First-principles data

## a-Si₂₁.₅Mg₁₅.₉La₃.₃O₅₀.₅N₈.₉
r2SCAN+rVV10 results
remark: a learned potential made the glass
mass per unit volume: 3.214 g cm⁻³
elastic modulus (E): 103 GPa
avg. CN of cations: 4.53
average distance between bonded atoms: 1.913 angstrom
energy of formation ΔE_f: -2.76 eV/atom